When an added Al atom (bonded to 4 O at 1.77 to 1.82 Å; 2.8 Å into the monoclinic HfO2(001) from the electrode's outer plane) at Al on Hf's site (2.8 Å into the monoclinic HfO2(001) from the electrode's outer plane) in a stack of Ti₃AlC(001)/m-HfO₂(001)/Ti₃AlC(001) stack is calculated with PBEsol ΔSCF on r²SCAN geometries (remark: atoms' shifts narrowly missed their lab check; one small model of the interface; the stack's own moments are left out), the aluminum 2p photoelectron binding energy E_b below the Fermi level, calibrated to one experimental reference line is 75.22 eV.